First-principles data

Within r2SCAN, an O atom (bonded to 2 Ga and 2 Zn; 2.86 Å from the defect) at interstitial H (charge -1; as H on metal; nearest metals Ga at 1.6 Å, Ga at 2.6 Å, In at 2.7 Å, Zn at 2.9 Å and Ga at 3.0 Å) in InGaZnO₄ (amorphous) (remark: not checked against measurements; a learned potential made the glass; usually not the lowest form at this charge; without the cell's charged background, about 0.2 eV higher per unit of positive charge; with the core hole its sign may differ) is found to have an initial-state oxygen 1s core-electron binding energy minus its mean value in the film without defects of 0.19 eV and an O 1s binding energy shift in the initial-state approximation, relative to the same atom without the defect of -0.07 eV.